Formula  Symmetry  Case  Functional  Density of states within about 0.4 eV of the Fermi energy [states/eV per atom]
TiPt2S2Se4  P-3m1  neutral Se vacancy (site 2 of 2), 36-atom cell  r2SCAN meta-GGA  0.344